Calculated properties

ThMn12B6 (space group C2/m) by r2SCAN meta-GGA -> formation energy -0.23 eV per atom
Os2Al3 (space group I4/mmm), no spin by r2SCAN meta-GGA -> formation energy -0.56 eV per atom
lutetium oxybromide (LuOBr) (space group Pmmn) by r2SCAN+rVV10 -> formation energy -3.14 eV per atom
Pb2PdI6 (space group P21/c) by r2SCAN+rVV10 -> formation energy -0.52 eV per atom
sodium tetrachlorozincate (Na2ZnCl4) (space group I-42d) by r2SCAN+rVV10 -> formation energy -1.83 eV per atom
Li4Ir3SnC (space group P3m1) by r2SCAN meta-GGA -> formation energy -0.17 eV per atom
GeAs (space group R3m) by r2SCAN+D4 -> formation energy 0.07 eV per atom
NaSiB (space group P4/nmm) by DFT (PBE) -> formation energy 0.33 eV per atom
LiBeAlF6 (space group P1) by r2SCAN meta-GGA -> formation energy -3.51 eV per atom
BaNb4O6 (space group P4/mmm) by r2SCAN meta-GGA -> formation energy -2.67 eV per atom
sodium germanide (NaGe) (space group C2/c) by r2SCAN+rVV10 -> formation energy -0.21 eV per atom
ThTiO4 (space group I41/a) by HSE06 hybrid DFT -> formation energy -3.60 eV per atom
LaAgBiSb (space group P4/nmm) by r2SCAN meta-GGA -> formation energy -0.73 eV per atom
Li2YNiSi2 (space group Cmcm) by DFT (PBE) -> formation energy -0.47 eV per atom
Cu4FeS5 (space group I-4) by DFT (PBE) -> formation energy -0.28 eV per atom
rock-salt ytterbium monoxide by r2SCAN meta-GGA -> formation energy -3.18 eV per atom
Ba2CuWO6 (space group C2/c) by r2SCAN meta-GGA -> formation energy -2.49 eV per atom
Ta3Ni3B2P (space group P-6) by DFT (PBE) -> formation energy -0.59 eV per atom
TlAgOF2 (space group Cmcm) by r2SCAN meta-GGA -> formation energy -1.26 eV per atom
NaCr3O8 (space group C2/m) by r2SCAN meta-GGA -> formation energy -2.02 eV per atom
MgInCl3 (space group P63/mmc) by HSEsol -> formation energy -1.53 eV per atom
KCo2In9 (space group P6/mmm) by r2SCAN meta-GGA -> formation energy -0.11 eV per atom
K2Pd3Se4S2 (space group C2/m) by r2SCAN meta-GGA -> formation energy -0.66 eV per atom
breithauptite (nickel antimonide) (space group P63/mmc) by DFT (PBE) -> formation energy -0.26 eV per atom [expt.: formation enthalpy = -66.2 kJ/mol (γ)]
elpasolite K2NaScF6 by DFT (PBE) -> formation energy -3.31 eV per atom
Mn2F5 (space group Pc) by r2SCAN+U+rVV10 -> formation energy -2.75 eV per atom
CsCd3AlTe5 (space group Cm) by r2SCAN meta-GGA -> formation energy -0.68 eV per atom
Ta2Nb3VN3 (space group Cm) by DFT (PBEsol) -> formation energy -1.05 eV per atom
LiTl2TaS4 (space group Ama2) by DFT (PBE) -> formation energy -0.84 eV per atom
HoWB4 (space group Cmmm) by DFT (PBE) -> formation energy -0.60 eV per atom
aluminum oxyfluoride (AlOF) (space group P21/c) by HSE06+D3 -> formation energy -3.37 eV per atom
Li5Ni2NbO8 (space group Pc) by r2SCAN meta-GGA -> formation energy -2.08 eV per atom